First-principles data

RuAl(110) coating on NaF(110) (rock salt type); r2SCAN+rVV10 with HSE06 band edges; electron barrier 3.07 eV
R-3m Ba3V2O8(01-12) on Pbca PdS2(001); r2SCAN+rVV10; work of separation 0.33 J/m²; shortest distance across 2.77 Å; interface dipole -0.42 eV
Fm$\bar{3}$m MgO(100)/P4$_{2}$/nmc ZrO$_{2}$(001) junction; r2SCAN+rVV10; work of separation 0.56 J/m²; shortest distance across 2.12 Å; interface dipole -0.71 eV
Ni3Ge on GaP(001); r2SCAN with HSE06 band edges (remark: this method failed its lab check); electron barrier 1.19 eV; hole barrier 1.04 eV
Pnma GeS(001)/P$\bar{4}$m2 CdZnTe$_{2}$(100) [zincblende (110)] junction; r2SCAN+rVV10; work of separation 0.21 J/m²; shortest distance across 2.78 Å; interface dipole -0.12 eV
a-HfO$_{2}$–crystalline Ti$_{3}$TaN$_{4}$ interface, with 4.5 interfacial O atoms per nm²; r2SCAN with HSE06 band edges (remark: a learned potential made the glass; doubtful); hole barrier 3.182 eV
Mo(110) coating on Si-terminated La$_{2}$SiO$_{5}$(010) (X1 oxyorthosilicate type); r2SCAN+rVV10 (remark: this method failed a lab check: a work of adhesion's change between two substrates); work of separation 1.35 J/m²; work of adhesion (at most twice the metal's surface energy) 1.35 J/m²; contact angle 127 degrees
CoAl(110) on ZrO2-ended BaZrO3(001) (cubic perovskite structure); r2SCAN+rVV10 with HSE06 band edges; electron barrier 1.72 eV